Computed values

Al8PAs6Sb (Pmm2), Sn_Sb defect, 1 in 4
functional: r²SCAN
lattice constant a: 8.028 Å
lattice constant b: 8.104 Å
lattice constant c: 5.741 Å
mean distance from the doped site to its 4 nearest neighbours: 2.604 Å
change in volume per atom: 0.095 %

Al4CN2O (I-42m), C_N× defect, 40-atom cell
functional: HSE06
calculated widest gap near the Fermi level: 1.689 eV
calculated gap between filled and empty levels: 1.155 eV
net spin moment of the cell: 1 μB
largest spin moment on one atom: 0.365 μB

(001)-oriented Ca2Sr5 surface (C2/c), 10.6 Å film
functional: PBEsol
surface energy: 0.50 J/m²

Ga3In3SSe5 (Cm)
functional: LDA
hole mass (harmonic mean over directions): 0.219 m_e